Simulation summary

When Ca2CeCl8 [C2/m] is calculated with r2SCAN+rVV10, the energy separation ΔE to the next valence band is 0.03 eV. We ran r2SCAN+rVV10 on Na2AgYBr6 [R3, rhombohedral] and found that its energy separation ΔE to the next valence band is 0.00 eV. When Ca8PdN4 [F-43m, cubic] is calculated with DFT-r2SCAN, the energy separation ΔE to the next valence band is 1.53 eV. We ran r2SCAN+rVV10 on Cs2PbIBrCl2 [I4mm, tetragonal] and found that its energy separation ΔE to the next valence band is 0.85 eV. We ran DFT-r2SCAN on CaCdP2O7 [P-1] and found that its energy separation ΔE to the next valence band is 0.05 eV. We ran DFT-r2SCAN on Sr2ZrF8 [I-42m] and found that its energy separation ΔE to the next valence band is 0.00 eV. When KErSe2 [R-3m, rhombohedral] is calculated with r2SCAN+rVV10, the energy separation ΔE to the next valence band is 0.00 eV. When TlBi(SeO4)2 [R-3, rhombohedral] is calculated with DFT-r2SCAN, the energy separation ΔE to the next valence band is 0.71 eV. We ran DFT-r2SCAN on α-SrSiO3 and found that its energy separation ΔE to the next valence band is 0.00 eV. When CaIn2Te4 [I-4, tetragonal] is calculated with r2SCAN+rVV10, the energy separation ΔE to the next valence band is 0.09 eV. When KTaP2O6(P2O7) [P212121, orthorhombic] is calculated with DFT-r2SCAN, the energy separation ΔE to the next valence band is 0.00 eV. When Ba3Sr2Ca4Mg3Si6O24 [P3, trigonal] is calculated with DFT-r2SCAN, the energy separation ΔE to the next valence band is 0.00 eV. When Ba3PbTe4 [Pmmm] is calculated with r2SCAN+rVV10, the energy separation ΔE to the next valence band is 0.00 eV. When C20H10ClFN2O [P-1] is calculated with r2SCAN+rVV10, the energy separation ΔE to the next valence band is 0.16 eV. When Na3VO4·3H2O [R3] is calculated with DFT-r2SCAN, the energy separation ΔE to the next valence band is 0.00 eV. We ran r2SCAN+rVV10 on Sr2LaPaBi4 [P2/m, monoclinic] and found that its energy separation ΔE to the next valence band is 0.04 eV. We ran r2SCAN+rVV10 on C9H14Br4 [P-1] and found that its energy separation ΔE to the next valence band is 0.00 eV. When Y2MoO6 [C2/c] is calculated with DFT-r2SCAN, the energy separation ΔE to the next valence band is 0.28 eV. When BaZnTe2O7 [Ama2] is calculated with DFT-r2SCAN, the energy separation ΔE to the next valence band is 0.00 eV. We ran r2SCAN+rVV10 on CuH10C10P2O2I [C2, monoclinic] and found that its energy separation ΔE to the next valence band is 0.34 eV. We ran r2SCAN+rVV10 on Zn(NH3)2(NH2)Br [P21/c, monoclinic] and found that its energy separation ΔE to the next valence band is 0.00 eV. We ran DFT-r2SCAN on Ca4Ta2O9 [P-3c1, trigonal] and found that its energy separation ΔE to the next valence band is 0.00 eV. When Sr2ErPaS6 [P21/c] is calculated with r2SCAN+rVV10, the energy separation ΔE to the next valence band is 0.00 eV. When Ba4CuInS6 [P21/c, monoclinic] is calculated with r2SCAN+rVV10, the energy separation ΔE to the next valence band is 0.00 eV.